Calculations on NH4Cl [R3m, no. 160] with DFT-r2SCAN yield an energy of the first peak relative to the first inflection point of 1.2 eV.

Calculations on Ba3FeWMoO9 [P4mm] (wavelength: 555, thickness: 200) with DFT-r2SCAN yield a variation of reflectance R with polarisation at 555 nm of 15 points.

Calculations on Cu2CdSiTeSe3 [Cm] with DFT-r2SCAN yield a mass per unit volume of 5.53 g/cc, an energy above the convex hull of competing phases of 21 meV per atom and a cohesive energy of 3.32 eV atom⁻¹.

With DFT (r2SCAN), we obtain for FeAl(BO3)2 [R-3, no. 148] (start: r²SCAN) a starting DFT (r2SCAN) gap for G0W0 of 1.91 eV.

With r2SCAN+rVV10 with independent particles and HSE06's gap, where absorption reaches 1 per μm, we obtain for Mo5Si3Te3Se7S6 [Pm, no. 6] (gap: HSE06, wavelength: 589, thickness: 500) a photon energy at α = 1 × 10⁴ cm⁻¹ of 1.78 eV.

Calculations on the (111) surface plane of Co7Ni8Ga [Pmm2, no. 25] with DFT-r2SCAN yield a surface energy of 2.45 J/m2.

With r2SCAN, with independent particles, we obtain for W2CuGaAl4 [P2221] an optical constant k of the film at 365 nm of 2.72 and a n_film(365 nm) of 3.97.

With derived from AMSET without the carriers' screening of phonons (r2SCAN's bands fitted to HSE06's, with spin-orbit coupling), and from the phonons' Boltzmann equation (r2SCAN+rVV10), we obtain for stannite Cu2ZnSiTe4 [I-42m, no. 121] (temperature: 300) a figure of merit zT at 600 K and optimal hole doping, with κ_l scaled from its 300 K value of 0.36.

With DFT-r2SCAN, we obtain for the (210) surface of VFe3 [Fm-3m] a surface energy of 2.73 J/m2.

Calculations on Pb4Al6O12Te [I-43m] with DFT-r2SCAN yield a modulus of rigidity (G) of 30 GPa and a Young modulus of 81 GPa.

With r2SCAN+rVV10, we obtain for Li3Mg2Cu3Ge2Si [Imm2, no. 44] a lowest plasma energy E_p over electric-field directions of 5.11 eV, a second-highest principal plasma energy divided by the highest of 0.98 and a solar absorptance of a flat surface of 41 %.

Calculations on OsAs4 [P2_1/c, no. 14] (carriers: electrons) with DFT-HSE06 yield a minimum vertical separation between the two lowest conduction bands near the CBM (HSE06, up to 5 eV) of 1.07 eV.

With r2SCAN+rVV10, we obtain for WO2 [Pbcn] (remark: only rough, in a semimetal) a second-highest principal plasma energy divided by the highest of 0.85.

Calculations on the (010) surface plane of Ti3ON [Imm2, no. 44] with DFT-r2SCAN yield a work function φ of 3.16 eV.

Calculations on Bi3SbS6 [Pc, no. 7] with r2SCAN+rVV10 yield a formation enthalpy of -0.34 eV atom⁻¹.

With DFT-HSE06, we obtain for GeSiB2As4O13 [P1] a static ε_r of 3.9.